Computed values

Formula  Symmetry  System  Functional  Result
BiCd3PAs2  P-6m2  lattice parameters set to Mg3BiPAs2 values  DFT (PBEsol)  average distance from each atom to its closest neighbor 2.601 Å; mean radius of the first coordination shell around the cadmium site 2.656 Å
Ru6TaN7  R-3  lattice parameters set to TaNb6N7 values  DFT (PBEsol)  average distance from each atom to its closest neighbor 1.958 Å; Ru-site bond length averaged over the 6 nearest neighbours 2.243 Å
Hg2CoHf3Y3  Amm2  uniaxial strain ∥ [010]: -2.4%, transverse dimensions constant  DFT (PBEsol)  average distance from each atom to its closest neighbor 2.801 Å; minimum first-shell coordination distance d_min of Co 2.494 Å; distance from Co to its farthest first-shell neighbor 2.949 Å
trigonal elemental selenium  -  uniaxial strain ∥ [11-20]: +3%, transverse dimensions constant  PBE+D3(BJ)  average distance from each atom to its closest neighbor 2.437 Å; minimum first-shell coordination distance d_min of Se 2.437 Å; distance from Se to its farthest first-shell neighbor 2.443 Å